Computed values

1. silver subfluoride [P-4m2, no. 115]: HSE06 hybrid DFT density 7.85 g/cm^3, E_compound − E_competing phases 51 meV atom⁻¹; vs measured: Ag2F (trigonal (C6), P-3m1): density = 8.75 g/cm³
2. RbMgBr3 [P4/mbm]: HSE06 hybrid DFT calculated band gap 4.11 eV
3. Ni2P2Rb [I4/mmm, no. 139]: r2SCAN+rVV10 formation energy -0.56 eV/atom
4. Eu3N7W2 [I4/mmm, no. 139]: DFT (PBE) K0 179 GPa
5. zirconium nitride bromide [Pmmn, no. 59]: HSE06 hybrid DFT formation energy -1.81 eV/atom
6. Cl2O11Ti3W2 [P-1, no. 2]: r2SCAN+rVV10 atomic volume 14.3 Å^3/atom
7. OsVW [Pnma, no. 62]: r2SCAN meta-GGA formation energy -0.09 eV/atom
8. Sr2EuSbO6 [R-3], U: 5, valence: 3: r2SCAN+U, with Eu³⁺ and U = 5 eV top of the occupied 4f states (r2SCAN+U) -3.1 eV, position of the lowest unoccupied 4f level (r2SCAN+U) 2.6 eV
9. CsMgPO4 [P-3]: r2SCAN meta-GGA formation energy -2.72 eV/atom
10. CrNa2O3 [Fddd, no. 70]: r2SCAN+U density 3.92 g/cm^3, E_compound − E_competing phases 62 meV atom⁻¹
11. BK2NaP2 [C2/m, no. 12]: HSE06 hybrid DFT calculated band gap 2.51 eV
12. KDy2NiO5 [Pnma]: r2SCAN+U (remark: 4f moments left out; the magnetic order is undecided) net spin moment 0.11 μ_B/atom